First-principles data

HSE06 on r2SCAN geometries gives a Ga atom (bonded to 5 O; to 6 O without the defect; 2.21 Å from the defect) at an O vacancy holding one H (charge +1; as H on metal; the missing O was bonded to 2 In, 1 Ga and 1 Zn; nearest metals In at 2.1 Å, Zn at 2.2 Å, Ga at 2.2 Å, In at 2.8 Å and Ga at 3.3 Å) in amorphous InGaZnO4 quenched at 3 K/ps (remark: such values missed their lab check; a learned potential made the glass; includes a lasting rearrangement of the glass) a nuclear quadrupole coupling constant C_Q of ⁷¹Ga of -14.1 MHz.

r2SCAN ΔSCF on r2SCAN+rVV10 geometries gives a Mg atom (in Cl3HfMgO; bonded to O, and to 4 O of the surface) of the adsorbed product of the step Mg-O-H* + HfCl4 → Mg-O-HfCl3* + HCl (earlier: MgCp2 binds at O-H and loses Cp as CpH, then H2O replaces the grafted group's Cp with OH, releasing CpH) on α-cristobalite SiO2(101) with 4.9 single silanols per nm² (coverage 0.61 per nm²) (remark: not checked against measurements; the product may have lower forms) a core-level Mg 2p3/2 binding-energy shift (relative to Mg bonded to 10 C in gaseous MgCp2) of -0.18 eV, an initial-state part of the Mg 2p3/2 shift (relative to Mg bonded to 10 C in gaseous MgCp2) of -0.03 eV and a final-state (screening) part of the Mg 2p3/2 shift (relative to Mg bonded to 10 C in gaseous MgCp2) of -0.15 eV.

r2SCAN on HSE06 geometries predicts that a pair made of a substitutional indium impurity and a substitutional boron impurity (In_Si–B_Si) in Si (charge -1, spin 1/2, about C3v symmetry, nucleus: Si with 4 Si at 2.36 Å, 5.69 Å from the atom with the most spin, mean of 3 alike) (remark: the isotropic part lacks core polarization) has a ²⁹Si Fermi contact term of -7.52 MHz and an anisotropic part b of the silicon-29 hyperfine interaction (where A∥ = a + 2b) of -1.75 MHz.

one-shot HSE06 on r2SCAN+rVV10 orbitals and geometries gives an isolated slab with 2 metal-atom layers built from bulk P21/c HfO2 in the (111) orientation (49 Å² surface cell, 4 × (one O swapped for 2 F) on each of the top and bottom faces) (remark: not checked against measurements; it may have no barrier to the lower form; only metastable; the k-mesh can miss a band edge) an electron affinity from the bulk CBM, averaged over both surfaces of 5.13 eV.

r²SCAN predicts that C at the Σ7 (21-30)[0001] symmetric tilt grain boundary in hcp Ru (interstitial, 1.64 solute atoms per nm²) has a closest C-Ru approach of 1.99 Å, a Bader charge on the carbon solute of -0.79 e and a change in grain boundary normal expansion with respect to the clean boundary of 0.07 Å.